First-principles data

La2Ir3CuGa4 in P-4m2, #115, Mössbauer hyperfine parameters of 193Ir by r²SCAN → ⟨δ⟩ relative to Ir metal 0.92 mm/s
Ir5In2Sn5 in I4mm, #107, Mössbauer hyperfine parameters of 193Ir by r²SCAN → ⟨δ⟩ relative to Ir metal -0.81 mm/s
Sc2Ir5ZnSi2 in P4/mbm, #127, Mössbauer hyperfine parameters of 193Ir by r²SCAN → ⟨δ⟩ relative to Ir metal -0.11 mm/s
Ca2TiIr3Ge4 in P-4m2, 193Ir Mössbauer spectrum by r²SCAN → ⟨δ⟩ relative to Ir metal 0.60 mm/s